- SnSi5C6 [Pm, no. 6], biaxially strained by +1.5% in the (001) plane: PBEsol volume 11 Å3/atom